Simulation summary

hexagonal CdS; PBE+D3; mean electron mass: 0.12 m_e; vs measured: electron mass 0.21 m_e (wurtzite, 300 K)